Simulation summary

Task: estimate the hybrid DFT (HSE06) result for a free-standing 2D crystal of BiSbTe₃ (at an in-plane biaxial strain of +3%) (remark: doubtful).
Answer: EA 4.68 eV

Q: What does DFT (LDA) give for the (110) surface of orthorhombic ordered NiGe₀.₅Si₀.₅ (#25) (9.1 Å thick)?
A: The specific surface energy is 1.07 J/m².

Task: estimate the PBE+D3(BJ) result for a free-standing 2D crystal of 3R-MoSSe (#160) (N = 2 layers) (remark: doubtful).
Answer: E_vac − E_VBM 5.75 eV

Q: What does DFT-PBEsol give for the (100) surface of tetragonal KCuMnS₂ (#119) (5.8 Å thick)?
A: The specific surface energy is 0.66 J/m².